compound; space group; system; functional; remark; result
Pt2BaP3; No. 14; Pd at the Pt position (PdPt) (site 1 of 3), 1 in 8; HSE; doubtful: it includes the strain energy of another functional's geometry; substitution energy 0.59 eV
(100) AlBaSiF surface; No. 129; 16.8 Å film; r²SCAN; -; work function 3.20 eV
AgZn4; I4/m; (110) surface, 4.3 Å film; SCAN+rVV10; doubtful: it includes the strain energy of another functional's geometry; γ_surf 1.25 J/m²
Pd2Au5Hg2; C2/m; -; r²SCAN; -; "D_calc 16.65 g/cm^3; mean distance to the closest neighbouring atom 2.868 angstrom; unit-cell parameter a 9.275 angstrom; cell parameter along the b axis 4.105 angstrom; c lattice constant 8.896 angstrom; β (conventional cell) 109.7 degrees"
Y2AsSb; -; (11-20) slab, about 8 Å thick (on the ordered crystal's own axes); r²SCAN; -; electron affinity 3.87 eV
Mg2Mo3O8; P63mc; Ga substituting for Mo, 1 in 6; r²SCAN; doubtful: a label or description may not fit the structure that was computed; "unit-cell parameter a 5.855 angstrom; c lattice constant 10.02 angstrom; doped-site bond distance d_avg, averaged over the 6 nearest neighbours 1.981 angstrom; relative change in volume per atom -1.021 %"
(100) InSrP surface; No. 62; 11.1 Å film; GGA-PBEsol; -; density of electronic states g(E) within roughly 0.2 eV on either side of the Fermi level 0.419 states/eV per atom
MoTaS2Se2; -; P at the S position (PS) (next to 2 Mo and 1 Ta) in a sheet, 1 in 12; r²SCAN; -; density of electronic states g(E) within roughly 0.4 eV on either side of the Fermi level 0.388 states/eV per atom
PdBa2PH; No. 11; -; GGA-PBEsol; -; average volume per atom 24.5 A^3/atom
C3Se2Cl4; P21/m; neutral C vacancy (next to 2 C), 36-atom cell; r2SCAN+D3(BJ); -; largest atomic spin magnetic moment 0.468 Bohr magnetons
MgPd2As; Pnma; neutral Mg-on-As antisite, 32-atom cell, from the pure elements; GGA-PBEsol; -; defect formation energy 0.53 eV
(11-20) Ga2Ni2LaMg surface; No. 164; 6.3 Å film; vdW-DF-C09; -; work function 3.64 eV
(010) AuV surface; No. 11; 6.9 Å film; r2SCAN+SOC; -; work function 4.21 eV
MoN2; P-6m2; Se substituting for N, 1 in 36; r2SCAN+SOC; -; "calculated largest eigenvalue gap in the neighborhood of the Fermi level 0.872 eV; calculated occupied-unoccupied gap 0.000 eV"
(10-10) Ag3Pd2Mg3 surface; No. 189; 6.3 Å film; HSE; doubtful: it includes the strain energy of another functional's geometry; γ_surf 1.22 J/m²
Al2PAs; No. 160; neutral As vacancy (VAs) (site 4 of 4), 48-atom cell; r²SCAN; -; "total spin moment ms of the cell 1 Bohr magnetons; largest atomic spin magnetic moment 0.084 Bohr magnetons"